First-principles data

| Compound | Space group | Case | Theory | Substitution energy [eV] |
|---|---|---|---|---|
| K4ZnAsP | R3m | Ba substituting for K (next to 3 As, 6 K and 1 P), 1 in 16 | GGA-PBEsol | -0.33 |